First-principles data

crystal	symmetry	case	functional	remark	result
beta-carborundum	-	copper-on-carbon substitution (Cu_C), relaxed off-site Cu, interstitial–vacancy-like configuration, defect charge +3, excluding scattering by free electrons and holes	r2SCAN + T-matrix and Boltzmann transport	this method missed its lab check on dopants that give free carriers; the defect's scattering is probably a little low; may not be converged in the phonon mesh	threshold defect concentration (lowering the lattice thermal conductivity at 300 K by 10%) 1.7e+18 cm⁻³; threshold defect concentration (lowering the lattice thermal conductivity at 300 K by 50%) 3.6e+19 cm⁻³
ruthenium metal (Ru)	Fm-3m, cubic	extrinsic SF on (111)	LDA on r2SCAN geometries	not checked against measurements	fault energy -418 mJ/m²
ZnO (P63mc) with Ga on 1.39% of the Zn sites (5.9×10²⁰ cm⁻³)	-	periodic array of neutral dopants, at the undoped r2SCAN lattice, no spin-orbit coupling	LAK on r2SCAN geometries	not checked against measurements	Fermi level above the conduction band edge 0.833 eV
decomposition of chemisorbed or physisorbed AlClF to surface-bound AlCl and F on Al/Rh-terminated RhAl(110)	-	-	harmonic transition-state theory on rev-vdW-DF2	this method missed its lab check on barriers	log10 of the forward rate constant in s⁻¹ (200 °C) 4.2; log10 of the forward rate constant in s⁻¹ (300 °C) 5.8; log10 of the forward rate constant in s⁻¹ (400 °C) 6.9; log10 of the backward rate constant in s⁻¹ (300 °C, per site at unit coverages) 10.7
gas-phase reaction GaH2(NEt2) → GaH + HNEt2	-	-	r2SCAN-D4//PBE0-D3(BJ)	not checked against measurements	reaction enthalpy at 298 K 128.1 kJ/mol
cyclo[C(CH2CH3)CH2CH2CH2CH] surface species on iridium (211)	-	-	rev-vdW-DF2	-	zero-point energy change on adsorption -0.05 eV; net Bader charge on the adsorbate -0.07 e; work function change on adsorption (one adsorbate per 1.09 nm²) -0.89 eV; highest harmonic wavenumber of the adsorbate 3014 cm-1
diamond cubic elemental silicon	-	magnesium interstitial (Mg_i), energetically preferred configuration in each charge state	DD-r2SCAN	-	relaxation volume (charge +1, Fermi level at the valence band top) 12.2 Å³; relaxation volume (charge +1, Fermi level at the conduction band bottom) 9.4 Å³; slope of the formation energy with tensile biaxial strain in the (001) plane (charge +1, Fermi level at the valence band top) -95 meV/%; slope of the formation energy with tensile strain under uniaxial stress along [110] (charge +1, Fermi level at the valence band top) -44 meV/%
non-crystalline InGaZnO4	-	O atom (bonded to 1 In, 1 Ga and 1 Zn; 2.85 Å from the defect) at interstitial H (charge -1; as H on metal; nearest metals Ga at 1.8 Å, In at 2.0 Å, Zn at 2.3 Å, Ga at 2.9 Å and In at 3.2 Å)	r2SCAN	not checked against measurements; a learned potential made the glass; usually not the lowest form at this charge; includes a lasting rearrangement of the glass; without the cell's charged background, about 0.2 eV higher per unit of positive charge; with the core hole its sign may differ	initial-state O 1s binding-energy shift (relative to its element's mean in the defect-free film) -0.23 eV; initial-state O 1s binding-energy shift (relative to the same atom without the defect) -0.23 eV
bare Mo(110) versus amorphous Ta2O5 with 4.7 OH per nm²	-	initial uptake of Mo(CO)6 with no inhibitor, precursor at 10 Pa	transition-state theory on rev-vdW-DF2//r2SCAN+rVV10 (no better than guessing on published processes)	this method missed its lab check on sticking probabilities; first steps on ideal surfaces, not a film's selectivity; one patch of a glass that a learned potential made; the slab has a lower form; this approach missed its lab check on selectivity; uptake on Mo(110) may be too high	log10 of the uptake rate on Mo(110) over that on Ta2O5 (150 °C) 13.2; log10 of the uptake rate on Mo(110) over that on Ta2O5 (250 °C) 11.5; log10 of the uptake rate on Mo(110) over that on Ta2O5 (350 °C) 10.3
the aqueous cleavage of the Si-N bond of Si(NHSiH3)3-NH2 (a cluster model of silicon nitride) by water (helped by H3PO4)	-	3 further explicit waters, etchant at 1 mol/L, associative path	PBE0-D3(BJ)/SMD//B3LYP-D4	this method missed its lab check	Gibbs energy of the product complex relative to the separated reactants (25 °C) -70.7 kJ/mol
O-terminated TiN(111) with 1 ML O on the sites of the next N layer and H on 1/3 of the O atoms	-	reaction O-H* + Si(nPr)(OMe)3 → O-Si(nPr)(OMe)2* + MeOH (Si(nPr)(OMe)3 = trimethoxy(propyl)silane), 0.93 nm² of surface per supercell	RPBE//r2SCAN+rVV10	r2SCAN+rVV10 missed its lab check on barriers	transition-state energy (relative to the separated reactants) 1.74 eV
Si0.5Ge0.5(100)-2×1 surface with one hydrogen atom bonded to each end of every dimer	-	reaction Ge2H6 → GeH3* + GeH3* (opening one of the surface's Si-Ge bonds), 1.22 nm² of surface per supercell	optB88-vdW//r2SCAN+rVV10	r2SCAN+rVV10 missed its lab check on barriers; a lower path may exist; one random arrangement of the alloy	activation barrier (from the adsorbed state) 2.29 eV; transition-state energy (relative to the separated reactants) 1.83 eV
B27-titanium monoboride	-	-	r2SCAN	not checked against measurements	share of the projected density of states at the Fermi level (Ti s orbitals) 2 %; share of the projected density of states at the Fermi level (Ti p orbitals) 1 %; share of the projected density of states at the Fermi level (Ti d orbitals) 89 %; share of the projected density of states at the Fermi level (B p orbitals) 7 %
(0001) face of beta-Si3N4 carrying 6.0 NH2 sites and 6.0 NH sites per nm²	-	band of the umbrella of CH3 bonded to Si (3 modes per cell) at the reacting site after the step N-H* + SiMe3Cl → N-SiMe3* + HCl, computational cell 1.5 nm² in area	r2SCAN+rVV10	such values missed their lab check in r2SCAN+rVV10; the product may have lower forms	harmonic wavenumber (intensity-weighted mean) 1254 cm-1; harmonic wavenumber with D in place of H 998 cm-1
gas-phase dissociative electron attachment e⁻ + Sn(nBu)Cl3 → SnCl3⁻ + nBu	-	-	ωB97M-V//ωB97X-D3(BJ)	not checked against measurements	thermochemical threshold energy at 0 K -1.22 eV
(10-14) twin–matrix interface in MoP (structure type WC)	-	-	LAK + Landauer transport	the same calculation in r2SCAN missed its lab check on pure metals' clean boundaries; a lower structure may exist	specific resistance 1.92 fΩ m²; mean electron reflection probability 58.0 %; Landauer conductance per area 0.3017 ×10¹⁵ S/m²